MgAu2GeS2Se2 in C2 was studied in HSE12, where its computed smallest direct gap equals 2.329 eV. In the lab, unstrained BeSe (zincblende, F-43m) shows a smallest direct gap of 5.5 eV (direct gap at zone centre). wurtzite beryllium selenide in P63mc (+3% [1-100]/[11-20] shear strain) was studied in evGW0@r2SCAN, where its computed smallest direct gap equals 5.391 eV.